Relaxed structures from a DFT study of interstitial O at the perfect basal screw dislocation in GaN (P63mc)

They can include metastable forms and reference structures, such as a clean host or a free molecule. Learned potentials proposed many of the starting structures, and made any amorphous part.

The defect in the dipole's cell (Ga288N288O, charge +1, net moment 1 μB), relaxed in r2SCAN:
577
Lattice="16.6421 -15.5336 1.5917 16.5744 15.5336 -1.592 0 0 12.7345" pbc="T T T"
N 23.268 7.485 -0.742
Ga 10.367 8.08 -0.611
N 12.209 7.45 -0.467
Ga 21.427 8.113 -0.545
N 21.435 10.058 -0.512
Ga 12.209 10.668 -0.477
N 21.444 4.89 -0.43
Ga 12.222 5.499 -0.411
N 17.741 7.458 -0.418
Ga 15.899 8.093 -0.401
N 15.9 10.042 -0.401
Ga 17.737 10.684 -0.404
Ga 21.415 2.938 -0.269
N 15.911 4.864 -0.312
Ga 17.742 5.51 -0.33
N 17.731 12.633 -0.329
Ga 15.892 13.266 -0.299
N 12.206 2.265 -0.177
N 17.732 2.272 -0.124
Ga 15.896 2.915 -0.137
Ga 17.762 0.325 0.141
N 15.934 -0.317 0.151
Ga 12.24 0.321 0.184
N 3.858 2.275 0.204
Ga 29.763 2.918 0.152
Ga 15.929 -2.268 0.31
N 21.461 -0.308 0.259
N 26.038 2.279 0.256
N 12.247 -2.908 0.387
N 17.768 -2.903 0.35
N 10.43 -0.317 0.374
Ga 23.259 0.381 0.407
Ga 10.413 -2.258 0.522
Ga 21.468 -2.268 0.465
N 10.407 -5.477 0.626
Ga 7.61 2.903 0.564
N 7.615 4.851 0.618
Ga 26.093 5.559 0.553
Ga 23.314 -4.845 0.701
N 23.307 -2.876 0.71
Ga 24.294 3.054 0.712
Ga 24.211 8.121 0.83
Ga 6.7 -4.832 0.911
N 6.689 -2.882 0.949
N 24.258 4.957 0.857
N 27.011 -5.499 0.965
Ga 9.445 5.485 0.972
N 9.432 7.438 0.963
Ga 27.013 -2.269 1.079
N 20.502 7.473 1.065
Ga 13.137 8.087 1.13
N 13.137 10.037 1.118
Ga 20.502 10.691 1.098
N 28.845 -2.914 1.211
Ga 4.852 -2.264 1.163
N 27.01 -0.314 1.22
N 9.393 2.251 1.248
N 13.153 4.86 1.203
Ga 20.499 5.531 1.157
N 14.978 7.453 1.192
Ga 18.659 8.103 1.165
N 18.663 10.05 1.178
Ga 14.975 10.676 1.192
Ga 6.643 0.353 1.312
N 18.676 4.869 1.267
Ga 14.985 5.503 1.266
N 14.968 12.627 1.277
Ga 18.655 13.271 1.27
N 4.836 -0.316 1.384
Ga 28.842 0.316 1.402
N 20.498 2.269 1.391
Ga 13.138 2.913 1.404
Ga 18.657 2.918 1.437
N 32.528 -0.318 1.452
Ga 1.143 0.328 1.475
N 14.974 2.271 1.468
N 15.01 -13.265 1.702
Ga 18.678 -12.613 1.744
Ga 15.001 0.323 1.722
N 28.838 2.265 1.728
N 13.178 -0.318 1.79
N 18.705 -0.316 1.762
Ga 20.534 0.328 1.811
Ga 4.793 2.925 1.837
Ga 27.042 2.941 1.831
N 13.186 -10.669 1.948
N 18.696 -10.663 1.906
Ga 15.023 -10.027 1.901
N 15.009 -2.906 1.915
Ga 18.694 -2.271 1.934
Ga 20.534 -10.025 2
N 15.01 -8.078 1.983
Ga 13.175 -7.435 2.038
Ga 18.693 -7.443 2.012
N 18.697 -5.492 2.011
Ga 15.01 -4.855 1.992
N 20.532 -2.908 2.049
Ga 13.171 -2.265 1.953
Ga 9.445 0.323 1.958
N 6.588 2.243 2.025
N 20.533 -8.076 2.105
N 13.172 -5.489 2.062
Ga 20.537 -4.864 2.095
N 27.01 4.881 2.106
N 9.481 -8.04 2.192
Ga 9.477 -4.836 2.233
N 9.464 -2.891 2.153
N 24.227 -0.217 2.24
Ga 6.663 5.483 2.2
Ga 24.238 -7.456 2.32
N 24.244 -5.498 2.305
Ga 24.235 -2.225 2.318
O 23.248 2.607 2.309
N 23.271 7.488 2.439
N 7.638 -5.468 2.48
Ga 26.076 -4.854 2.541
Ga 7.639 -2.248 2.533
Ga 23.275 5.555 2.47
N 26.059 -2.891 2.636
N 10.392 4.849 2.603
Ga 10.368 8.074 2.566
Ga 21.428 8.113 2.641
N 12.21 7.448 2.714
N 21.434 10.057 2.673
Ga 12.208 10.669 2.704
N 3.919 -2.894 2.755
Ga 29.772 -2.272 2.827
N 7.687 -0.307 2.751
Ga 26.051 0.335 2.812
Ga 10.38 2.907 2.838
N 21.445 4.912 2.757
Ga 12.223 5.497 2.771
N 17.743 7.458 2.766
Ga 15.9 8.092 2.782
N 15.9 10.042 2.781
Ga 17.737 10.684 2.78
Ga 21.409 2.985 2.897
N 15.914 4.864 2.87
Ga 17.746 5.51 2.852
N 17.731 12.633 2.855
Ga 15.892 13.266 2.883
N 2.072 -0.314 3.041
N 29.764 -0.32 2.986
Ga 3.898 0.341 3.025
N 12.207 2.264 3.004
Ga 15.897 2.915 3.042
Ga 31.598 0.321 3.059
N 17.734 2.27 3.051
N 17.754 -13.26 3.313
Ga 15.925 -12.62 3.316
N 15.932 -0.318 3.331
Ga 17.759 0.322 3.318
Ga 29.742 2.913 3.35
Ga 12.241 0.32 3.366
N 3.857 2.274 3.388
N 26.075 2.274 3.388
N 15.935 -10.67 3.483
Ga 17.773 -10.029 3.503
N 17.767 -2.907 3.529
Ga 15.929 -2.269 3.493
N 21.464 -0.347 3.468
N 21.463 -10.659 3.593
Ga 12.274 -10.016 3.564
N 12.248 -8.07 3.636
N 17.768 -8.08 3.594
Ga 15.931 -7.443 3.577
N 15.931 -5.493 3.586
Ga 17.77 -4.859 3.593
N 12.248 -2.907 3.57
N 10.43 -0.317 3.558
Ga 21.465 -7.455 3.713
N 21.469 -5.501 3.703
Ga 12.25 -4.851 3.66
Ga 10.414 -2.26 3.707
Ga 21.451 -2.306 3.653
Ga 7.61 2.902 3.747
Ga 24.385 3.074 3.729
Ga 26.099 5.553 3.742
Ga 10.416 -7.413 3.773
N 10.408 -5.472 3.814
N 7.615 4.851 3.801
N 23.303 -8.096 3.888
Ga 23.308 -4.868 3.875
N 23.299 -2.906 3.888
Ga 23.289 0.176 3.88
N 24.252 4.938 4.032
Ga 24.207 8.1 4.023
N 27.014 -5.507 4.136
Ga 6.701 -4.836 4.099
N 6.689 -2.885 4.135
N 9.435 7.437 4.147
Ga 9.446 5.484 4.156
Ga 4.852 -2.265 4.348
Ga 27.007 -2.269 4.269
N 20.505 7.465 4.253
Ga 13.137 8.084 4.312
N 13.137 10.034 4.3
Ga 20.503 10.687 4.284
N 28.843 -2.913 4.393
N 26.999 -0.311 4.413
N 9.394 2.25 4.431
N 13.153 4.857 4.385
Ga 14.985 5.502 4.448
Ga 20.503 5.525 4.354
N 14.979 7.452 4.374
Ga 18.661 8.1 4.35
N 18.665 10.047 4.362
Ga 14.975 10.674 4.375
Ga 6.643 0.353 4.495
N 18.677 4.868 4.451
N 14.97 12.624 4.46
Ga 18.656 13.269 4.454
N 4.836 -0.317 4.568
N 32.527 -0.318 4.632
Ga 28.829 0.316 4.592
N 14.974 2.269 4.647
N 20.503 2.264 4.558
Ga 13.138 2.911 4.585
Ga 18.651 2.917 4.612
Ga 1.143 0.327 4.657
N 23.361 1.929 4.845
N 14.996 -13.264 4.892
Ga 18.677 -12.615 4.928
N 18.682 -0.324 4.944
Ga 15 0.321 4.903
N 28.791 2.264 4.927
N 13.177 -0.319 4.973
Ga 20.503 0.306 4.985
Ga 4.793 2.923 5.021
N 13.177 -10.673 5.138
N 18.695 -10.665 5.09
Ga 15.017 -10.031 5.088
N 15.008 -2.908 5.098
Ga 13.171 -2.267 5.138
Ga 18.685 -2.281 5.119
Ga 9.445 0.323 5.141
Ga 26.966 2.907 5.072
Ga 20.533 -10.029 5.184
N 15.008 -8.082 5.168
Ga 18.689 -7.451 5.196
Ga 13.172 -7.44 5.227
N 13.171 -5.493 5.248
N 18.688 -5.501 5.195
Ga 15.009 -4.858 5.177
N 20.515 -2.938 5.232
N 6.589 2.242 5.208
N 20.53 -8.081 5.289
Ga 20.53 -4.887 5.279
N 9.463 -2.896 5.339
N 26.987 4.852 5.303
N 9.48 -8.05 5.376
Ga 9.474 -4.843 5.422
Ga 6.664 5.481 5.385
Ga 24.237 -7.464 5.503
N 24.244 -5.505 5.491
Ga 24.263 -2.382 5.529
N 24.302 -0.469 5.479
N 23.273 7.429 5.631
N 7.635 -5.484 5.668
Ga 26.096 -4.896 5.728
Ga 7.64 -2.249 5.717
Ga 23.284 5.476 5.686
N 26.099 -2.953 5.828
N 10.393 4.848 5.787
Ga 10.371 8.064 5.756
Ga 21.438 8.097 5.827
N 3.92 -2.898 5.94
N 7.687 -0.308 5.935
N 21.445 4.845 5.941
N 12.214 7.443 5.898
N 17.741 7.455 5.948
N 21.439 10.045 5.856
Ga 12.214 10.659 5.891
Ga 29.774 -2.276 6.009
Ga 26.042 0.281 6.041
Ga 10.38 2.905 6.021
Ga 12.225 5.494 5.955
Ga 17.741 5.508 6.036
Ga 15.899 8.091 5.966
N 15.901 10.04 5.964
Ga 17.738 10.681 5.963
N 17.732 12.63 6.038
N 15.91 4.862 6.053
Ga 15.893 13.264 6.066
N 2.073 -0.316 6.223
N 29.769 -0.324 6.165
Ga 3.899 0.34 6.209
Ga 31.6 0.319 6.24
N 23.046 1.99 6.162
N 12.208 2.263 6.187
N 17.731 2.269 6.232
Ga 15.893 2.913 6.223
Ga 21.275 2.925 6.182
N 17.752 -13.261 6.497
Ga 15.923 -12.621 6.499
N 15.925 -0.32 6.516
Ga 12.241 0.319 6.55
Ga 17.749 0.32 6.505
Ga 29.737 2.91 6.528
N 21.403 -0.405 6.647
N 3.858 2.273 6.572
N 15.934 -10.672 6.667
Ga 17.772 -10.031 6.688
N 17.764 -2.911 6.716
Ga 15.925 -2.271 6.678
N 10.43 -0.319 6.741
N 25.963 2.235 6.654
N 21.463 -10.66 6.778
Ga 12.256 -10.032 6.754
N 12.24 -8.083 6.822
N 17.767 -8.083 6.781
Ga 15.93 -7.445 6.762
N 15.929 -5.496 6.771
Ga 12.246 -4.856 6.845
Ga 17.768 -4.864 6.779
N 12.246 -2.912 6.754
Ga 21.43 -2.345 6.838
Ga 21.46 -7.462 6.9
N 21.459 -5.51 6.893
Ga 10.413 -2.261 6.891
Ga 23.231 0.118 6.942
Ga 7.611 2.901 6.931
Ga 26.054 5.494 6.938
Ga 10.407 -7.431 6.967
N 10.405 -5.487 7.001
N 7.615 4.85 6.986
N 23.302 -8.099 7.075
Ga 23.302 -4.9 7.075
N 23.28 -2.95 7.095
Ga 24.203 8.089 7.205
N 27.02 -5.521 7.334
Ga 6.701 -4.839 7.282
N 6.689 -2.888 7.318
N 24.216 4.826 7.27
Ga 9.447 5.48 7.342
N 9.436 7.431 7.335
Ga 24.228 2.891 7.394
N 20.505 7.456 7.432
Ga 4.853 -2.267 7.532
Ga 27.023 -2.294 7.457
Ga 20.5 5.517 7.541
Ga 13.138 8.081 7.498
Ga 18.661 8.096 7.532
N 13.14 10.03 7.487
N 18.665 10.044 7.545
Ga 20.504 10.683 7.465
N 28.856 -2.924 7.58
N 27.03 -0.34 7.608
N 9.395 2.25 7.615
N 13.152 4.857 7.571
N 18.668 4.867 7.634
Ga 14.984 5.502 7.632
N 14.98 7.451 7.558
Ga 14.977 10.673 7.56
N 14.975 12.623 7.644
Ga 18.656 13.268 7.637
Ga 6.643 0.352 7.679
N 4.836 -0.318 7.751
N 32.53 -0.319 7.814
Ga 1.145 0.327 7.84
Ga 28.847 0.308 7.776
N 20.423 2.247 7.788
N 14.972 2.27 7.833
Ga 13.137 2.911 7.77
Ga 18.609 2.92 7.823
N 14.993 -13.266 8.073
Ga 18.678 -12.615 8.111
N 18.665 -0.33 8.133
Ga 14.998 0.321 8.089
N 28.803 2.258 8.108
N 13.175 -0.321 8.158
Ga 20.483 0.304 8.171
Ga 4.794 2.924 8.205
Ga 26.985 2.905 8.248
N 13.175 -10.677 8.322
N 18.696 -10.666 8.274
Ga 15.014 -10.032 8.271
N 15.006 -2.91 8.283
Ga 13.169 -2.268 8.321
Ga 18.678 -2.282 8.307
Ga 9.446 0.323 8.324
Ga 20.533 -10.029 8.37
N 15.006 -8.083 8.352
Ga 13.169 -7.444 8.409
Ga 18.69 -7.449 8.381
N 13.169 -5.497 8.43
N 18.689 -5.499 8.381
Ga 15.008 -4.859 8.361
N 20.513 -2.928 8.44
N 6.589 2.241 8.393
N 20.53 -8.082 8.478
Ga 20.529 -4.88 8.474
N 9.462 -2.899 8.522
N 26.991 4.849 8.49
N 9.464 -8.091 8.563
Ga 9.472 -4.846 8.604
N 24.287 -0.383 8.559
Ga 6.664 5.482 8.57
Ga 24.239 -7.469 8.693
N 24.246 -5.515 8.683
Ga 24.252 -2.327 8.695
N 7.634 -5.493 8.848
N 23.271 7.443 8.817
Ga 26.088 -4.888 8.913
Ga 7.64 -2.249 8.9
Ga 23.267 5.495 8.882
Ga 10.37 8.07 8.941
N 26.082 -2.937 9.01
N 10.393 4.848 8.974
Ga 21.433 8.097 9.009
N 21.437 10.045 9.039
N 3.92 -2.901 9.122
N 7.688 -0.309 9.118
N 23.186 2.207 9.064
N 21.433 4.866 9.122
Ga 12.224 5.496 9.14
N 12.212 7.445 9.084
N 17.741 7.458 9.132
Ga 15.898 8.091 9.15
N 15.901 10.04 9.15
Ga 12.213 10.662 9.074
Ga 17.738 10.681 9.147
Ga 29.78 -2.278 9.195
Ga 26.064 0.301 9.203
Ga 10.381 2.906 9.206
N 15.907 4.864 9.238
Ga 17.739 5.511 9.222
N 17.733 12.63 9.222
Ga 21.398 2.914 9.309
Ga 15.894 13.264 9.251
N 2.074 -0.316 9.407
N 29.781 -0.326 9.351
Ga 3.899 0.34 9.392
Ga 31.609 0.319 9.424
N 12.209 2.264 9.373
N 17.709 2.269 9.433
Ga 15.881 2.916 9.416
N 17.754 -13.262 9.679
Ga 15.925 -12.62 9.678
N 15.921 -0.321 9.703
Ga 12.241 0.32 9.734
Ga 17.744 0.322 9.695
Ga 29.749 2.913 9.706
N 15.936 -10.671 9.848
N 21.448 -0.329 9.814
N 26.005 2.247 9.837
N 3.859 2.273 9.755
Ga 12.254 -10.03 9.935
Ga 17.773 -10.029 9.871
Ga 15.93 -7.444 9.945
N 12.245 -2.912 9.938
N 17.761 -2.908 9.905
Ga 15.923 -2.27 9.863
N 10.43 -0.318 9.924
N 21.464 -10.66 9.963
N 12.238 -8.081 10.005
N 17.768 -8.079 9.966
N 15.93 -5.494 9.955
Ga 12.244 -4.858 10.026
Ga 17.768 -4.86 9.964
Ga 21.459 -2.288 10.02
Ga 23.254 0.333 9.982
Ga 21.465 -7.454 10.085
Ga 10.401 -7.439 10.142
N 21.468 -5.501 10.079
Ga 10.413 -2.26 10.073
Ga 7.611 2.902 10.116
Ga 26.06 5.512 10.12
N 10.404 -5.492 10.18
N 7.616 4.851 10.17
N 23.302 -8.098 10.262
Ga 23.307 -4.874 10.255
N 23.293 -2.918 10.267
Ga 24.207 8.109 10.382
N 27.017 -5.512 10.517
Ga 6.7 -4.839 10.462
N 6.689 -2.888 10.5
Ga 24.227 2.919 10.474
N 24.227 4.864 10.455
Ga 9.446 5.485 10.525
N 9.433 7.438 10.518
Ga 27.023 -2.283 10.636
N 20.502 7.462 10.616
Ga 20.502 10.687 10.647
Ga 4.852 -2.266 10.714
Ga 20.498 5.516 10.715
N 14.978 7.453 10.743
Ga 13.136 8.085 10.682
Ga 18.66 8.098 10.716
N 13.138 10.034 10.672
N 18.664 10.046 10.729
Ga 14.975 10.675 10.744
N 28.855 -2.922 10.762
N 27.036 -0.33 10.778
N 9.395 2.25 10.799
N 13.151 4.859 10.756
N 18.667 4.871 10.818
Ga 14.984 5.504 10.818
N 14.971 12.625 10.828
Ga 18.656 13.27 10.821
N 4.836 -0.317 10.935
Ga 6.643 0.353 10.862
N 20.461 2.271 10.94
N 32.532 -0.319 11
Ga 1.146 0.328 11.024
Ga 28.854 0.314 10.954
N 14.969 2.271 11.024
Ga 13.135 2.913 10.957
Ga 18.64 2.922 10.991
N 15.002 -13.265 11.254
Ga 18.679 -12.614 11.293
N 13.175 -0.32 11.343
N 18.686 -0.32 11.31
Ga 14.998 0.322 11.276
Ga 20.504 0.337 11.347
N 28.824 2.263 11.287
Ga 4.793 2.925 11.388
Ga 27.014 2.927 11.409
N 13.181 -10.673 11.5
N 18.697 -10.664 11.457
Ga 15.018 -10.029 11.452
N 15.007 -8.08 11.534
Ga 15.008 -4.856 11.544
N 15.006 -2.907 11.469
Ga 13.169 -2.267 11.505
Ga 18.69 -2.272 11.487
Ga 9.445 0.323 11.508
Ga 20.534 -10.025 11.553
Ga 13.171 -7.439 11.588
Ga 18.694 -7.442 11.564
N 13.17 -5.493 11.612
N 18.698 -5.49 11.564
N 20.53 -2.902 11.612
N 6.588 2.242 11.576
N 9.467 -8.075 11.747
N 20.533 -8.076 11.661
Ga 20.538 -4.859 11.653
N 9.464 -2.894 11.704
N 24.29 -0.319 11.699
N 27.009 4.869 11.664
Ga 9.474 -4.84 11.783
Ga 6.664 5.485 11.752
Ga 24.238 -7.456 11.876
N 24.244 -5.498 11.865
Ga 24.252 -2.268 11.857
N 7.636 -5.478 12.029
Ga 23.269 5.549 12.038
Ga 26.084 -4.868 12.093
Ga 7.64 -2.248 12.082
N 26.075 -2.915 12.187
N 23.194 2.229 12.176
N 10.392 4.849 12.156
N 3.919 -2.897 12.305
N 7.688 -0.308 12.301
Ga 29.776 -2.275 12.379
Ga 26.063 0.326 12.36
Ga 10.379 2.907 12.39
N 29.776 -0.324 12.536
N 2.073 -0.315 12.592
Ga 3.898 0.341 12.576
Ga 31.607 0.32 12.609
N 17.758 -13.261 12.862
Ga 15.931 -12.619 12.861
N 15.938 -10.669 13.03
N 21.464 -10.659 13.145
Ga 12.268 -10.019 13.113
Ga 17.775 -10.026 13.053
N 17.77 -8.077 13.146
Ga 15.932 -7.441 13.127
N 15.933 -5.491 13.137
Ga 17.771 -4.855 13.146
N 12.245 -8.072 13.187
Ga 12.248 -4.852 13.209
Ga 10.411 -7.42 13.318
Ga 21.468 -7.445 13.266
N 21.476 -5.488 13.257
N 23.302 -8.095 13.442
